At the r2SCAN molecular dynamics level, the recoil ejection of CuCl from the surface of Cl-modified Cu(111) (6.1 Cl nm⁻² added to the bare surface) (CuCl with its shared ligands kicked outward normal to the surface, its Cu bonded to 9 surface Cu atoms and its Cl atoms making 2 bonds to surface Cu, Cu 1.86 Å under the uppermost atom, 0.66 nm², 0 K, one run at 6.766 eV recoil) shows a magnetization integrated over the atomic spheres of the CuCl at 15.18 fs of 0.00 μ_B, a magnetization integrated over the atomic spheres of the CuCl at 30.37 fs of 0.00 μ_B, a magnetization integrated over the atomic spheres of the CuCl at 45.85 fs of 0.00 μ_B, a magnetization integrated over the atomic spheres of the CuCl at 62.72 fs of 0.00 μ_B, a magnetization integrated over the atomic spheres of the CuCl at 81.31 fs of 0.00 μ_B and a magnetization integrated over the atomic spheres of the CuCl at 103.49 fs of 0.00 μ_B.